Compound	Space group	Method	Remark	Formation energy per atom [eV atom⁻¹]
NbTaCN	P31m	PET-OMat-S (machine-learned potential)	-	-0.70
Rh4ZnGe2	P4/mmm	r2SCAN+SOC	doubtful: it includes the strain energy of another functional's geometry	-0.52